Task: estimate the r2SCAN with HSE06 band edges result for a native oxygen interstitial in cubic O₈SnSr₆ in Fm-3m, cubic (in the growth that favours it most).
Answer: defect formation energy of the +2 charge state for E_F at the valence band edge 0.97 eV, defect formation energy of the +1 charge state for E_F at the valence band edge 0.52 eV, defect formation energy of the 0 charge state for E_F at the valence band edge 1.37 eV, defect formation energy of the -1 charge state for E_F at the valence band edge 4.08 eV and defect formation energy of the -2 charge state for E_F at the valence band edge 7.33 eV

Q: What does r2SCAN with HSE06 band edges give for interstitial H in Sc2SeS2 in Immm (in the growth that favours it most)?
A: The defect formation energy of the +1 charge state for E_F at the valence band edge is -0.03 eV and the defect formation energy of the -1 charge state for E_F at the valence band edge is 3.58 eV.

Q: What does r2SCAN with HSE06 band edges give for Al on Si's site in K2Si2O5 in Cc (site 4a at 0.1 0.27 0.22, in the growth that favours it most)?
A: The defect formation energy of the +1 charge state for E_F at the valence band edge is 2.39 eV, the defect formation energy of the 0 charge state for E_F at the valence band edge is 1.96 eV and the defect formation energy of the -1 charge state for E_F at the valence band edge is 3.89 eV.

Task: estimate the r2SCAN+rVV10 with HSE06 band edges result for an oxygen substitutional on sulfur in tetragonal CsDyS₄ in P4/nbm, tetragonal (in the growth that favours it most) (remark: further charges may be stable).
Answer: defect formation energy of the 0 charge state for E_F at the valence band edge 1.86 eV and defect formation energy of the -2 charge state for E_F at the valence band edge 3.67 eV

Q: What does r2SCAN+rVV10 with HSE06 band edges give for interstitial Se in HgZnSe2 in I-42d (in the growth that favours it most)?
A: The defect formation energy of the +2 charge state for E_F at the valence band edge is 1.14 eV, the defect formation energy of the +1 charge state for E_F at the valence band edge is 1.40 eV and the defect formation energy of the 0 charge state for E_F at the valence band edge is 1.80 eV.

Task: estimate the r2SCAN+rVV10 with HSE06 band edges result for P vacancy in CdSnSbP in Cc (in the growth that favours it most) (remark: further charges may be stable).
Answer: defect formation energy of the 0 charge state for E_F at the valence band edge 1.42 eV and defect formation energy of the -1 charge state for E_F at the valence band edge 1.49 eV

Q: What does r2SCAN with HSE06 band edges give for the titanium vacancy in rhombohedral CaO₆Sc₂Ti in R3, rhombohedral (in the growth that favours it most)?
A: The defect formation energy of the -3 charge state for E_F at the valence band edge is 11.58 eV and the defect formation energy of the -4 charge state for E_F at the valence band edge is 13.77 eV.

Task: estimate the r2SCAN+rVV10 with HSE06 band edges result for an iron substitutional on magnesium in orthorhombic As₂MgSr₂ in Cmc2₁, orthorhombic (in the growth that favours it most).
Answer: defect formation energy of the +2 charge state for E_F at the valence band edge 0.51 eV, defect formation energy of the +1 charge state for E_F at the valence band edge 0.14 eV, defect formation energy of the 0 charge state for E_F at the valence band edge 0.74 eV and defect formation energy of the -1 charge state for E_F at the valence band edge 2.18 eV